DFT results

We ran r2SCAN + SOC on Y2CuP2O (C2/m) and found that its magnitude of the valence-band spin splitting is 0.00 meV, its VB spin-splitting coefficient α is 0.00 eV Å, its spin-orbit-induced spin splitting in the conduction band is 0.00 meV and its spin-splitting coefficient α for conduction electrons is 0.00 eV Å. We ran r2SCAN + SOC on C19H14F2O5 (P-1) and found that its magnitude of the valence-band spin splitting is 0.00 meV, its VB spin-splitting coefficient α is 0.00 eV Å, its spin-orbit-induced spin splitting in the conduction band is 0.00 meV and its spin-splitting coefficient α for conduction electrons is 0.00 eV Å. We ran r2SCAN + SOC on CuIrS2 (R-3m) and found that its magnitude of the valence-band spin splitting is 0.00 meV, its VB spin-splitting coefficient α is 0.00 eV Å, its spin-orbit-induced spin splitting in the conduction band is 0.00 meV and its spin-splitting coefficient α for conduction electrons is 0.00 eV Å. When Ge2Se3S (Cm) is calculated with r2SCAN + SOC, the magnitude of the valence-band spin splitting is 17 meV and the spin-orbit-induced spin splitting in the conduction band is 0.00 meV.